Calculated properties

TASK run on near-interface V_N in a SiO2/Si3N4 stack, 1.1 Å into the amorphous SiO2 from interface 1, at a site bonded to 3 Si (remark: one site in one model; the defect moves or rebonds away from this site; its rebonding leaves an atom further out short of a bond; not converged with the cell's size; the same calculation in HSE06 missed its lab check) finished: +1/0 CTL referenced to the VBM of amorphous Si3N4 = 1.49 eV, 0/-1 CTL referenced to the VBM of amorphous Si3N4 = 2.76 eV